When CH₃CH₂I* → CH₂CH₂I* + H* on acac-precovered Rh(111) (1.9 acac/nm²) (1.57 nm² cell, acac: acetylacetonate) is calculated with optB88-vdW//rev-vdW-DF2 (remark: the same calculation in rev-vdW-DF2 missed its lab check on clean surfaces' barriers; any barrier to entering the layer is left out), the transition-state level on the energy profile, with the gas-phase reactant as zero is -0.16 eV.

We ran optB88-vdW//rev-vdW-DF2 on MoF₅(ads) → MoF₄(ads) + F(ads) on Mo(110) at a Si precoverage of 10.7 nm⁻² (simulation cell of 1.12 nm² in the surface plane) (remark: the same calculation in rev-vdW-DF2 missed its lab check on clean surfaces' barriers) and found that its transition-state level on the energy profile, with the gas-phase reactant as zero is -2.51 eV and its transition-state energy relative to that on the clean surface, both referenced to the gas phase is 1.49 eV.